Calculated properties

[rVV10] C5H5Br2N (Pca21, orthorhombic), under an applied pressure of 1.5 GPa: lowest zone-center optical phonon frequency (negative if imaginary) = 20.24 cm-1
[MACE-MPA-0 (machine-learned potential)] Fe4 Hg1 Ta1 (F-43m, cubic): lowest zone-center optical phonon frequency (negative if imaginary) = 120.8 cm-1
[r2SCAN] Cd2 Fe3 Zn1 (P4/mmm, tetragonal): lowest zone-center optical phonon frequency (negative if imaginary) = 62.43 cm-1
[MACE-MPA-0 (machine-learned potential)] Ba2Mo2NO5 (P4/mmm): lowest zone-center optical phonon frequency (negative if imaginary) = 69.41 cm-1
[PBEsol] Cu1 Ni2 Pt1 Ru4 (P4mm, tetragonal): lowest zone-center optical phonon frequency (negative if imaginary) = 73.78 cm-1
[PBEsol] ordered Ba0.5Sr0.5TiO3 (Pmm2, orthorhombic): lowest zone-center optical phonon frequency (negative if imaginary) = 22.94 cm-1
[PBEsol] Al4 Ir5 Ru1 Ta2 (I4/mmm, tetragonal): lowest zone-center optical phonon frequency (negative if imaginary) = 92.91 cm-1
[PBEsol] BaSiH6 (Fm-3m): lowest zone-center optical phonon frequency (negative if imaginary) = -253.8 cm-1, one-third of the trace of the high-frequency dielectric tensor = 3.204, direction-averaged n(0) = 1.790, birefringence (ne − no) = 0.000
[PBEsol] LiSnNO (Pmmn): lowest zone-center optical phonon frequency (negative if imaginary) = 117.9 cm-1
[PET-OMat-S (machine-learned potential)] InVF6 (Fm-3m): lowest zone-center optical phonon frequency (negative if imaginary) = -52.69 cm-1
[PBEsol] Mg1 N4 Sn3 (Pm-3m, cubic): lowest zone-center optical phonon frequency (negative if imaginary) = 106.7 cm-1
[SevenNet-0 (machine-learned potential)] Au3 F3 O3 Te1 (R3, rhombohedral) (remark: doubtful: it relaxed to a cell whose proportions differ from the given one's by over 8%): lowest zone-center optical phonon frequency (negative if imaginary) = -47.04 cm-1
[rVV10] S2 Sb3 (I4/mmm, tetragonal): lowest zone-center optical phonon frequency (negative if imaginary) = -99.36 cm-1
[PBEsol] ordered Sr0.5Ca0.5N2 (C2, monoclinic): lowest zone-center optical phonon frequency (negative if imaginary) = 142.8 cm-1
[SevenNet-0 (machine-learned potential)] Cu2CdSiSe2Te2 (C2): lowest zone-center optical phonon frequency (negative if imaginary) = 35.30 cm-1
[PBEsol] YAgAl (P-6m2): lowest zone-center optical phonon frequency (negative if imaginary) = 68.30 cm-1
[SevenNet-l3i5+D3(BJ) (machine-learned potential)] O6 Pt2 Sn1 (C2/m, monoclinic): lowest zone-center optical phonon frequency (negative if imaginary) = 63.70 cm-1
[r2SCAN+D3(BJ)] C21H12OS2 (P2/c, monoclinic): lowest zone-center optical phonon frequency (negative if imaginary) = 30.11 cm-1
[PBEsol] H6 Mo1 Ni1 (R-3m, rhombohedral): lowest zone-center optical phonon frequency (negative if imaginary) = -271.7 cm-1
[PBEsol] F6 Li1 Rb1 Ti1 (P312, trigonal): lowest zone-center optical phonon frequency (negative if imaginary) = 64.84 cm-1, one-third of the trace of the high-frequency dielectric tensor = 2.142, direction-averaged n(0) = 1.464, birefringence (ne − no) = -0.021
[N12] Ga1 H5 Na2 (P4/mmm, tetragonal): lowest zone-center optical phonon frequency (negative if imaginary) = -387.1 cm-1
[PET-MAD-S 1.6 (machine-learned potential)] TiIr2 (Pnma): lowest zone-center optical phonon frequency (negative if imaginary) = 62.05 cm-1
[HSE06] NiAs-type titanium(II) telluride (P63/mmc, hexagonal): lowest zone-center optical phonon frequency (negative if imaginary) = 131.7 cm-1
[PBEsol] Ca1 O4 Sr1 Ti1 (Cmcm, orthorhombic): lowest zone-center optical phonon frequency (negative if imaginary) = -118.2 cm-1, one-third of the trace of the high-frequency dielectric tensor = 5.115, direction-averaged n(0) = 2.262